Calculated properties

compound & system & method & remark & ε(+1/0) − E_VBM, GaN [eV] \\
\hline
interstitial H atom near the interface of HfO2 with GaN(0001) & 1.0 Å into amorphous HfO2 from interface 1, Ga face (0001) of GaN against HfO2, bonded to 1 O at charge +1 and to 2 Hf at charge -1 & HISS & one site in one model; one charge is only metastable; the H stays a proton, with its electrons on the stack's own atoms; the same calculation in HSE06 missed its lab check & 4.37 \\